Q: What does rigid-ion Morse (force field) give for MgZn$_3$O$_4$ (P$\bar{4}$3m, No. 215)?
A: The energy of mixing ΔE$_{mix}$ (reference states: ZnO and MgO, both in space group F$\bar{4}$3m) is -0.140 meV atom⁻¹.